Formula; Case; Theory; Result
polar orthorhombic (Pca21) HfO2 with Y on 12.5% of the cation sites and compensating vacancies on 3.12% of the O sites; clamped to the polar phase's (001) plane at +2% biaxial strain, in its own lowest orientation, one quasi-random Hf28Y4O62 cell; r²SCAN+rVV10; "mean net Bader charge of Y 2.25 e; mean net Bader charge of Hf 2.72 e; mean net Bader charge of O -1.38 e"
Y:Hf0.25Zr0.75O2 in the antipolar Pbca phase, 6.25 cation% Y, with compensating V_O on 1.56% of O sites; stress-free, one quasi-random Zr23Hf7Y2O63 cell; r²SCAN+rVV10; "mean net Bader charge of Y 2.24 e; mean net Bader charge of Zr 2.69 e; mean net Bader charge of Hf 2.72 e; mean net Bader charge of O -1.35 e"